Calculated properties

* LaSc5Zn4 (P4/mmm), (101) surface, 13.1 Å film: LDA average DOS within approximately ±0.2 eV of the Fermi level 1.251 states/eV per atom